crystal  space group  system  functional  remark  result
KNa$_2$P  Fm$\bar{3}$m  -  LDA  -  direction-averaged hole mass m$_h$ (harmonic mean) 0.257 m_0
Hg$_2$Mg$_5$CdTe$_8$  Pm  -  HLE16  -  direction-averaged hole mass m$_h$ (harmonic mean) 0.364 m_0
BiSbSe$_3$  Pmn2$_1$  isolated sheet, 2 ML  LDA  -  direction-averaged hole mass m$_h$ (harmonic mean) 0.625 m_0
CsLi2BiBr6  R-3  -  PBEsol  -  direction-averaged hole mass m$_h$ (harmonic mean) 1.888 m_0; Voigt–Reuss–Hill shear modulus 6.21 GPa; VRH-averaged elastic modulus E 15.97 GPa; elastic stiffness c11 25.87 GPa; elastic stiffness c12 8.42 GPa
CsKS  P4/nmm  -  r2SCAN  -  direction-averaged hole mass m$_h$ (harmonic mean) 1.851 m_0
CsRbBi$_2$O$_5$  P1  -  mTASK  doubtful  direction-averaged hole mass m$_h$ (harmonic mean) 1.163 m_0
RbNaCuAs  P21/m  -  PBEsol  doubtful  direction-averaged hole mass m$_h$ (harmonic mean) 0.544 m_0
Mg$_5$S$_4$Se  I4/mmm  -  LDA  -  direction-averaged hole mass m$_h$ (harmonic mean) 0.458 m_0; Voigt–Reuss–Hill shear modulus 55.52 GPa; VRH-averaged elastic modulus E 135.1 GPa; elastic stiffness c11 153.2 GPa; elastic stiffness c12 44.16 GPa
digallium triselenide  C2/m  -  LDA  -  direction-averaged hole mass m$_h$ (harmonic mean) 0.533 m_0
InGa$_3$Se$_3$S  Pm  -  r2SCAN+D3(BJ)  -  direction-averaged hole mass m$_h$ (harmonic mean) 0.340 m_0
CaSn$_2$S$_5$  Pmmn  isolated sheet, 2 ML  r2SCAN+D3(BJ)  -  direction-averaged hole mass m$_h$ (harmonic mean) 0.708 m_0
SnGeN2  Ima2  -  r2SCAN  -  direction-averaged hole mass m$_h$ (harmonic mean) 0.585 m_0
CaMg$_2$PBi  P3m1  -  PBEsol  -  direction-averaged hole mass m$_h$ (harmonic mean) 0.206 m_0; Voigt–Reuss–Hill shear modulus 30.07 GPa; VRH-averaged elastic modulus E 74.31 GPa; elastic stiffness c11 86.62 GPa; elastic stiffness c12 34.54 GPa
MgCd$_2$HgTe$_4$  R3m  -  PBEsol  -  direction-averaged hole mass m$_h$ (harmonic mean) 0.092 m_0; Voigt–Reuss–Hill shear modulus 13.44 GPa; VRH-averaged elastic modulus E 36.25 GPa; elastic stiffness c11 62.47 GPa; elastic stiffness c12 31.47 GPa
CaSn$_2$Br$_6$  C2/m  isolated sheet, 3 ML  LDA  doubtful  direction-averaged hole mass m$_h$ (harmonic mean) 1.478 m_0
CuBi$_3$O$_6$  P2/m  -  HSEsol  doubtful  direction-averaged hole mass m$_h$ (harmonic mean) 1.760 m_0